crystal  space group  functional  remark  result
R-3c Al2O3(0001) on Pnma SrCaGe(001)  -  r2SCAN+rVV10 with HSE06 band edges  -  valence band offset of Al2O3 with respect to SrCaGe -6.19 eV; conduction band offset of Al2O3 with respect to SrCaGe 1.14 eV
Pm-3m Sc3InN(100) deposited on C2/m As2Te3(201)  -  r2SCAN+rVV10  -  minimum distance across the interface d_min 2.61 angstrom; interfacial dipole energy -1.32 eV
NaPd4Cd8  I4/mmm  r2SCAN  -  density 8.73 g/cc; decomposition energy (negative if stable) -9 meV per atom; cohesion energy 2.34 eV atom⁻¹; density of states at the Fermi level 0.33 per eV per atom
Imma Zn2SnO4(101) [spinel (111)]/P-3m1 HfS2(0001) junction  -  r2SCAN+rVV10 with HSE06 band edges  -  valence band offset of Zn2SnO4 with respect to HfS2 0.542 eV; conduction band offset of Zn2SnO4 with respect to HfS2 1.51 eV
Zn0.1875Cd0.8125Se/Cd0.8125Mg0.1875S0.875Se0.125 on InP(001)  -  HSE06 + spin-orbit coupling  -  conduction band offset of Cd0.8125Mg0.1875S0.875Se0.125 with respect to Zn0.1875Cd0.8125Se 0.220 eV; valence band offset of Zn0.1875Cd0.8125Se with respect to Cd0.8125Mg0.1875S0.875Se0.125 0.638 eV; computed band gap E_g of Zn0.1875Cd0.8125Se 1.46 eV; computed band gap E_g of Cd0.8125Mg0.1875S0.875Se0.125 2.32 eV
Ge0.875Si0.125–Ge heterointerface (substrate: Si(110))  -  HSE06 + spin-orbit coupling  -  conduction band offset of Ge with respect to Ge0.875Si0.125 0.0124 eV; valence band offset of Ge0.875Si0.125 with respect to Ge -0.167 eV; computed band gap E_g of Ge0.875Si0.125 0.328 eV; computed band gap E_g of Ge 0.173 eV
P63/mmc Nd(0001) contact on P63mc ZnO(0001)A  -  r2SCAN+rVV10 with HSE06 band edges  this method failed a lab check: a barrier's change between two metals on one substrate; 4f levels left out  Schottky barrier Φ_n 0.306 eV; Schottky barrier Φ_p 2.22 eV
Lu2Ni5B4  C2/m  r2SCAN  -  total magnetic moment per atom 0.00 μ_B/atom
P41212 Ti5Si4(100) deposited on R-3m RbErS2(0001)  -  r2SCAN+rVV10  this method failed a lab check: work of separation  interface separation energy 0.251 J/m^2
ZrSe2/HfNBr heterobilayer  -  r2SCAN+rVV10 with HSE06 band edges  -  conduction band offset of ZrSe2 with respect to HfNBr -0.898 eV
Ag(111)/TaN-terminated TaN(0001) (ε-TaN structure)  -  r2SCAN+rVV10  -  work of interfacial separation per unit area 1.51 J/m^2; adhesion work (no more than twice the surface energy of the metal) 1.51 J/m^2; Young contact angle θ_Y 77.3 degrees; interfacial spacing d 2.38 angstrom
Al3Co/amorphous Al2O3 interface  -  r2SCAN  a learned potential made the glass; this method failed a lab check: effective work function on HfO₂  effective work function 3.71 eV